Simulation summary

According to DFT (r2SCAN), Li2AlSi (space group F-43m) has a volume of 15 Å^3/atom.